Simulation summary

| Formula | Space group | Case | Functional | Remark | Surface energy [J/m²] |
|---|---|---|---|---|---|
| Y₃Pt₂Ni | #11 | (001)-oriented surface, 10.5 Å film | HISS | doubtful: it includes the strain energy of another functional's geometry | 1.38 |
| TiTa5 | P21/m | (001) surface, 16.0 Å film | r2SCAN | - | 2.84 |
| Y₂Pt₂Sn | #127 | (100)-oriented surface, 7.6 Å film | MACE-MPA-0 (machine-learned potential) | - | 1.25 |
| ordered AlP₀.₅As₀.₂₅Sb₀.₂₅ | #156 | (112̄0)-oriented surface, 10.0 Å film | r2SCAN | - | 0.66 |
| CaNbB₄ | #191 | (112̄0)-oriented surface, 7.7 Å film | SOGGA | doubtful: it includes the strain energy of another functional's geometry | 2.91 |
| LaTeO₄F | #12 | (110)-oriented surface, 11.8 Å film | r2SCAN | - | 0.53 |
| YGe | #62 | (100)-oriented surface, 11.8 Å film | SevenNet-l3i5 (machine-learned potential) | - | 1.11 |
| TaCu₂ | #191 | (112̄0)-oriented surface, 8.4 Å film | vdW-DF3-opt1 | doubtful: it includes the strain energy of another functional's geometry | 2.57 |
| SrTl | #221 | (110)-oriented surface, 11.4 Å film | PET-OMat-S (machine-learned potential) | - | 0.34 |
| ordered CdS₀.₅Te₀.₅ | #26 | (010)-oriented surface, 22.5 Å film | LDA | doubtful: it includes the strain energy of another functional's geometry | 0.41 |
| Ni₂AuIn₂ | #127 | (100)-oriented surface, 13.7 Å film | MACE-MPA-0 (machine-learned potential) | - | 1.18 |
| Rb₂CuTaSe₄ | #70 | (010)-oriented surface, 6.9 Å film | PBEsol | - | 0.21 |
| SrIrBN | P4/nmm | (100) surface, 5.6 Å film | r2SCAN | - | 1.63 |
| Sr₂CaBN₃ | #123 | (110)-oriented surface, 7.8 Å film | PBEsol | - | 0.54 |
| Co₃NiCu₃ | #107 | (100)-oriented surface, 5.0 Å film | PET-OMat-S (machine-learned potential) | - | 1.99 |
| HfNb2N | P4/nmm | (100) surface, 8.1 Å film | r2SCAN | - | 2.40 |